Simulation summary

| Crystal | Symmetry | System | Functional | Remark | Result |
|---|---|---|---|---|---|
| cubic diamond (C) | - | Os_C center, charge +1, spin 1/2, about D2d symmetry, nucleus: C with 4 C at 1.53 to 1.54 Å, 5.05 Å from the atom with the most spin, mean of 4 alike | DD-PBE0 on HSE06 geometries | - | ¹³C Fermi contact term a 2.34 MHz; ¹³C anisotropic hyperfine parameter b (A∥ = a + 2b) 0.43 MHz; site spin magnetisation (Voronoi-cell integration) 0.003 electrons |
| wurtzite GaN | P6₃mc | In_Ga-Li_Ga, charge 0, spin 1, about C1 symmetry, nucleus: Ga with 4 N at 1.91 to 1.96 Å, 1.96 Å from the atom with the most spin | PBEsol on HSE06 geometries | the isotropic part lacks core polarization | isotropic hf interaction constant a of ⁶⁹Ga -33.9 MHz; Ga-69 dipolar hyperfine constant A_dip (A∥ = A_iso + 2A_dip) 1.43 MHz |